Calculated properties

When BaNiC2 (I-4m2) is calculated with HSE06, the calculated min. direct gap is 1.16 eV.
When CsSnF5 (P4/mmm, #123) is calculated with HSE06, the calculated min. direct gap is 7.11 eV.